First-principles data

Q: What does r²SCAN give for Er on Nb's site in ferroelectric LiNbO3 (R3c) (remark: this charge state isn't settled)?
A: The distance from the Er atom to its nearest neighbour, O (charge +3) is 2.08 Å, the displacement of the Er atom from the lattice site (charge +3) is 0.27 Å, the distance from the Er atom to its nearest neighbour, O (charge +2) is 2.08 Å and the displacement of the Er atom from the lattice site (charge +2) is 0.23 Å.